Calculated properties

Q: What does r2SCAN+rVV10 give for MgF2(100) [P42/mnm] covered by CaF2(110) [Fm-3m]?
A: The work of separation is 0.706 J/m², the shortest distance across is 1.93 Å and the interface dipole is -3.22 eV.

Q: What does r2SCAN+rVV10 give for SrSb2O6(11-20) [P-31m] covered by FeSn2(110) [I4/mcm] (remark: this method failed a lab check: work of separation)?
A: The work of separation is 1.82 J/m².